Calculated properties

Compound & Theory & Remark & Reaction energy without zero-point or thermal corrections [eV] & Δ$_{r}$G at 200 °C, p$_{i}$ = 1 bar for every gas [eV] & Δ$_{r}$G at 300 °C, p$_{i}$ = 1 bar for every gas [eV] & Δ$_{r}$G at 400 °C, p$_{i}$ = 1 bar for every gas [eV] \\
\hline
reaction Ti(CH3)2Cp2(g) + 2 SiH2I2(g) → TiSi2(s) + 12/5 CpH(g) + 4/5 H2(g) + 4 HI(g) & r²SCAN+rVV10//rev-vdW-DF2 & this method missed its lab check, putting depositions too far uphill & 4.26 & 1.30 & 0.76 & 0.23 \\